- K₂AgInF₆ [#148]: r²SCAN net magnetic moment μ 0.0 Bohr magnetons per atom
- K₂Y₄Cu₄Se₉ [#12]: HSE calculated Eg 1.5 eV
- Mg₃NiO₄ [#221]: r2SCAN+U+rVV10 theoretical density 4.41 g/cm^3, formation energy with respect to competing phases -5 meV per atom
- RbZnScF₆ [#74], spin-unpolarized: r²SCAN calculated minimum direct energy gap 5.40 eV
- KNiAs [#62]: r²SCAN theoretical density 3.78 g/cm^3, formation energy with respect to competing phases 9 meV per atom, cohesion energy 3.23 eV per atom, DOS(EF) 0.41 per eV per atom
- CaMg₂Pt [#63]: GGA-PBE E_f -0.6 eV per atom
- USb2O6 [Cmc21]: HSE calculated minimum direct energy gap 3.01 eV
- Li₃YI₆ (lithium yttrium iodide) [#148]: r2SCAN+rVV10 atomic volume 33 Å³ per atom
- VPO4 [P3121]: r2SCAN+U theoretical density 2.92 g/cm^3, formation energy with respect to competing phases 110 meV per atom
- LiMgAlO₃ [#12]: r²SCAN E_f -3.0 eV per atom
- HgGa₂O₄ [#227]: r2SCAN+rVV10 net magnetic moment μ 0.0 Bohr magnetons per atom
- Na₂SrCuF₇ [#65]: r²SCAN largest site-resolved magnetic moment 1.16 Bohr magnetons, magnetization 0.00 T, energy of the lowest non-ferromagnetic order relative to the ferromagnetic state -171 meV per magnetic atom
- UAsN [#129]: PBEsol, harmonic PBEsol frequency of the lowest zone-center optical mode (imaginary given as negative) 82 cm^-1, highest Γ-point phonon frequency without LO-TO splitting (PBEsol) 491 cm^-1, min ωph(q) over cell-doubling q (PBEsol, < 0 if imaginary) 44 cm^-1, most negative imaginary-mode wavenumber calculated with the PBEsol functional (0 if none) 0 cm^-1, PBEsol highest phonon frequency ω_max 553 cm^-1, average phonon frequency (PBEsol) 225 cm^-1
- Cs2ScAlS4 [C2]: HSE E_f -1.6 eV per atom
- RbTlAu₂I₄ [#10]: HSE calculated minimum direct energy gap 2.37 eV
- NbCoSn [F-43m]: HSE06 with spin-orbit coupling calculated Eg 1.4 eV